Within r2SCAN + SOC, perovskite strontium germanate is found to have a valence split off energy of 0.019 eV, a valence spin splitting of 0.00 meV, a valence spin splitting coefficient α of 0.00 eV Å, a conduction spin splitting of 0.00 meV and a conduction spin splitting coefficient α of 0.00 eV Å. pseudocubic Si3P4 (P-43m) was studied in r2SCAN + SOC, where its valence split off energy equals 0.019 eV, its valence spin splitting equals 0.00 meV and its conduction spin splitting equals 0.00 meV. CuAu-ordered copper indium telluride (#115) was studied in r2SCAN + SOC, where its valence split off energy equals 0.50 eV, its valence spin splitting equals 0.00 meV, its valence spin splitting coefficient α equals 0.15 eV Å, its conduction spin splitting equals 0.00 meV and its conduction spin splitting coefficient α equals 0.11 eV Å. AgMg2InTe4 (I-42m) was studied in r2SCAN + SOC, where its valence split off energy equals 0.65 eV, its valence spin splitting equals 0.00 meV, its conduction spin splitting equals 0.00 meV and its conduction spin splitting coefficient α equals 0.07 eV Å. CuScSe2 (#10) was studied in r2SCAN + SOC, where its valence split off energy equals 0.25 eV, its valence spin splitting equals 0.00 meV, its valence spin splitting coefficient α equals 0.00 eV Å, its conduction spin splitting equals 0.00 meV and its conduction spin splitting coefficient α equals 0.00 eV Å. Within r2SCAN + SOC, Hf2ZrPd4Sb4 (#121) is found to have a valence split off energy of 0.079 eV, a valence spin splitting of 0.00 meV, a valence spin splitting coefficient α of 0.16 eV Å, a conduction spin splitting of 12 meV and a conduction spin splitting coefficient α of 0.29 eV Å. Na2ZrSe2S (C2/m) was studied in r2SCAN + SOC, where its valence split off energy equals 0.33 eV, its valence spin splitting equals 0.00 meV, its valence spin splitting coefficient α equals 0.00 eV Å, its conduction spin splitting equals 0.00 meV and its conduction spin splitting coefficient α equals 0.00 eV Å. CuSc5Se8 (#216) was studied in r2SCAN + SOC, where its valence split off energy equals 0.11 eV, its valence spin splitting equals 0.00 meV and its conduction spin splitting equals 0.00 meV. Within r2SCAN + SOC, rock-salt yttrium nitride (#225) is found to have a valence split off energy of 0.055 eV, a valence spin splitting of 0.00 meV, a valence spin splitting coefficient α of 0.00 eV Å, a conduction spin splitting of 0.00 meV and a conduction spin splitting coefficient α of 0.00 eV Å. ordered Na0.5Li0.5InTe2 (#82) was studied in r2SCAN + SOC, where its valence split off energy equals 0.79 eV, its valence spin splitting equals 5 meV, its valence spin splitting coefficient α equals 0.17 eV Å and its conduction spin splitting equals 0.00 meV. Within r2SCAN + SOC, Cu2MgSiTeSe3 (#8) is found to have a valence split off energy of 0.20 eV, a valence spin splitting of 0.00 meV, a valence spin splitting coefficient α of 0.14 eV Å, a conduction spin splitting of 0.00 meV and a conduction spin splitting coefficient α of 0.20 eV Å. Cs2NiH6 (#225) was studied in r2SCAN + SOC, where its valence split off energy equals 0.12 eV, its valence spin splitting equals 0.00 meV, its valence spin splitting coefficient α equals 0.00 eV Å, its conduction spin splitting equals 0.00 meV and its conduction spin splitting coefficient α equals 0.00 eV Å. Within r2SCAN + SOC, LiAcOS (P4/nmm) is found to have a valence split off energy of 0.24 eV, a valence spin splitting of 0.00 meV, a valence spin splitting coefficient α of 0.00 eV Å, a conduction spin splitting of 0.00 meV and a conduction spin splitting coefficient α of 0.00 eV Å. Within r2SCAN + SOC, ZnSiAsP (#24) is found to have a valence split off energy of 0.18 eV, a valence spin splitting of 6 meV, a valence spin splitting coefficient α of 0.25 eV Å and a conduction spin splitting of 2 meV. BaCa2S3 (#164) was studied in r2SCAN + SOC, where its valence split off energy equals 0.11 eV, its valence spin splitting equals 0.00 meV, its valence spin splitting coefficient α equals 0.00 eV Å, its conduction spin splitting equals 0.00 meV and its conduction spin splitting coefficient α equals 0.00 eV Å. calcium oxide was studied in r2SCAN + SOC, where its valence split off energy equals 0.040 eV, its valence spin splitting equals 0.00 meV, its valence spin splitting coefficient α equals 0.00 eV Å, its conduction spin splitting equals 0.00 meV and its conduction spin splitting coefficient α equals 0.00 eV Å. C16H36N4NiO4P2S4 (#2) was studied in r2SCAN + SOC, where its valence split off energy equals 0.16 eV, its valence spin splitting equals 0.00 meV, its valence spin splitting coefficient α equals 0.00 eV Å, its conduction spin splitting equals 0.00 meV and its conduction spin splitting coefficient α equals 0.00 eV Å. chalcopyrite copper aluminum diselenide (#122) was studied in r2SCAN + SOC, where its valence split off energy equals 0.096 eV, its valence spin splitting equals 5 meV, its valence spin splitting coefficient α equals 0.14 eV Å and its conduction spin splitting equals 0.00 meV. Within r2SCAN + SOC, Sr2ZrGeO6 (#225) is found to have a valence split off energy of 0.018 eV, a valence spin splitting of 0.00 meV, a valence spin splitting coefficient α of 0.00 eV Å, a conduction split off energy of 0.079 eV and a conduction spin splitting of 0.00 meV. Within r2SCAN + SOC, lutetium fluoride (#221) is found to have a valence split off energy of 0.14 eV, a valence spin splitting of 0.00 meV, a valence spin splitting coefficient α of 0.00 eV Å, a conduction spin splitting of 0.00 meV and a conduction spin splitting coefficient α of 0.00 eV Å. cubic antiperovskite Mg3PN was studied in r2SCAN + SOC, where its valence split off energy equals 0.045 eV, its valence spin splitting equals 0.00 meV, its valence spin splitting coefficient α equals 0.00 eV Å, its conduction spin splitting equals 0.00 meV and its conduction spin splitting coefficient α equals 0.00 eV Å. sulvanite-type copper tantalum sulfide (#215) was studied in r2SCAN + SOC, where its valence split off energy equals 0.054 eV, its valence spin splitting equals 0.00 meV, its conduction spin splitting equals 11 meV and its conduction spin splitting coefficient α equals 0.21 eV Å. NaCuIn2Te4 (#82) was studied in r2SCAN + SOC, where its valence split off energy equals 0.52 eV, its valence spin splitting equals 5 meV, its valence spin splitting coefficient α equals 0.20 eV Å, its conduction spin splitting equals 0.00 meV and its conduction spin splitting coefficient α equals 0.06 eV Å. Within r2SCAN + SOC, ordered Hf0.5Ti0.5RhSb (#6) is found to have a valence split off energy of 0.10 eV, a valence spin splitting of 0.00 meV and a conduction spin splitting of 0.00 meV. Sr2YAsO6 (#225) was studied in r2SCAN + SOC, where its valence split off energy equals 0.018 eV, its valence spin splitting equals 0.00 meV, its valence spin splitting coefficient α equals 0.00 eV Å, its conduction spin splitting equals 0.00 meV and its conduction spin splitting coefficient α equals 0.00 eV Å. Within r2SCAN + SOC, KLi2NbSe4 (#121) is found to have a valence split off energy of 0.20 eV, a valence spin splitting of 39 meV, a valence spin splitting coefficient α of 0.38 eV Å and a conduction spin splitting of 0.00 meV. Within r2SCAN + SOC, CaZn2As2 (#164) is found to have a valence split off energy of 0.29 eV, a valence spin splitting of 0.00 meV, a valence spin splitting coefficient α of 0.00 eV Å, a conduction spin splitting of 0.00 meV and a conduction spin splitting coefficient α of 0.00 eV Å. Within r2SCAN + SOC, BaSr2S3 (#71) is found to have a valence split off energy of 0.12 eV, a valence spin splitting of 0.00 meV, a valence spin splitting coefficient α of 0.00 eV Å, a conduction spin splitting of 0.00 meV and a conduction spin splitting coefficient α of 0.00 eV Å. Within r2SCAN + SOC, RbK2TeF (#123) is found to have a valence split off energy of 0.69 eV, a valence spin splitting of 0.00 meV, a valence spin splitting coefficient α of 0.00 eV Å, a conduction spin splitting of 0.00 meV and a conduction spin splitting coefficient α of 0.00 eV Å. tribarium silicate (#215) was studied in r2SCAN + SOC, where its valence split off energy equals 0.025 eV, its valence spin splitting equals 0.00 meV and its conduction spin splitting equals 0.00 meV. ordered Cd0.75Zn0.25Se (#215) was studied in r2SCAN + SOC, where its valence split off energy equals 0.36 eV, its valence spin splitting equals 1 meV and its conduction spin splitting equals 0.00 meV. Cs2PdF6 (#225) was studied in r2SCAN + SOC, where its valence split off energy equals 0.11 eV, its valence spin splitting equals 0.00 meV, its valence spin splitting coefficient α equals 0.00 eV Å, its conduction spin splitting equals 0.00 meV and its conduction spin splitting coefficient α equals 0.00 eV Å.